DFT results

| Formula | Symmetry | System | Functional | Remark | Result |
|---|---|---|---|---|---|
| buckhornite (Pb2BiAuTe2S3) | - | r2SCAN structure, axes a < c < b | LAK | without dispersion, so weakly bound layers or chains may lie too far apart | product ρλ of resistivity and mean free path (constant mean free path, along a) 54.3 ×10⁻¹⁶ Ω m²; product ρλ of resistivity and mean free path (constant mean free path, along b) 71.5 ×10⁻¹⁶ Ω m²; product ρλ of resistivity and mean free path (constant mean free path, along c) 35300 ×10⁻¹⁶ Ω m²; product ρλ of resistivity and mean free path (constant mean free path, from the conductivity's mean over directions) 92.5 ×10⁻¹⁶ Ω m² |
| YPd2Si | Pnma | r2SCAN structure, axes c < b < a | r2SCAN meta-GGA | - | product ρλ of resistivity and mean free path (constant mean free path, along a) 31.3 ×10⁻¹⁶ Ω m²; product ρλ of resistivity and mean free path (constant mean free path, along b) 20.0 ×10⁻¹⁶ Ω m²; product ρλ of resistivity and mean free path (constant mean free path, along c) 48.4 ×10⁻¹⁶ Ω m²; product ρλ of resistivity and mean free path (constant mean free path, from the conductivity's mean over directions) 29.3 ×10⁻¹⁶ Ω m² |
| YMgAg | No. 189 | r2SCAN structure | DFT (PBEsol) | - | product ρλ of resistivity and mean free path (constant mean free path, along a) 24.7 ×10⁻¹⁶ Ω m²; product ρλ of resistivity and mean free path (constant mean free path, along c) 9.42 ×10⁻¹⁶ Ω m²; product ρλ of resistivity and mean free path (constant mean free path, from the conductivity's mean over directions) 16.0 ×10⁻¹⁶ Ω m² |
| δ-TaN | Fm-3m | - | LAK | not checked against measurements; the lattice has imaginary phonons at 295 K in one or more functionals | product ρλ of resistivity and mean free path (constant mean free path) 4.65 ×10⁻¹⁶ Ω m² |
| NaCu4S4 | No. 164 | r2SCAN structure | HSE06 hybrid DFT | - | product ρλ of resistivity and mean free path (constant mean free path, along a) 18.8 ×10⁻¹⁶ Ω m²; product ρλ of resistivity and mean free path (constant mean free path, along c) 2920 ×10⁻¹⁶ Ω m²; product ρλ of resistivity and mean free path (constant mean free path, from the conductivity's mean over directions) 28.1 ×10⁻¹⁶ Ω m² |
| silver orthoborate | No. 155 | r2SCAN structure | r2SCAN + spin-orbit coupling | the lattice has imaginary phonons at 295 K in one or more functionals | product ρλ of resistivity and mean free path (constant mean free path, along a) 129 ×10⁻¹⁶ Ω m²; product ρλ of resistivity and mean free path (constant mean free path, along c) 115 ×10⁻¹⁶ Ω m²; product ρλ of resistivity and mean free path (constant mean free path, from the conductivity's mean over directions) 124 ×10⁻¹⁶ Ω m² |
| MgAl2 | No. 141 | - | r2SCAN meta-GGA | not checked against measurements | product ρλ of resistivity and mean free path (constant mean free path, along a) 7.28 ×10⁻¹⁶ Ω m²; product ρλ of resistivity and mean free path (constant mean free path, along c) 8.36 ×10⁻¹⁶ Ω m²; product ρλ of resistivity and mean free path (constant mean free path, averaged over directions) 7.61 ×10⁻¹⁶ Ω m² |
| SrAu3In3 | No. 59 | r2SCAN structure, axes a < b < c | r2SCAN + spin-orbit coupling | - | product ρλ of resistivity and mean free path (constant mean free path, along a) 14.5 ×10⁻¹⁶ Ω m²; product ρλ of resistivity and mean free path (constant mean free path, along b) 20.0 ×10⁻¹⁶ Ω m²; product ρλ of resistivity and mean free path (constant mean free path, along c) 27.3 ×10⁻¹⁶ Ω m²; product ρλ of resistivity and mean free path (constant mean free path, from the conductivity's mean over directions) 19.3 ×10⁻¹⁶ Ω m² |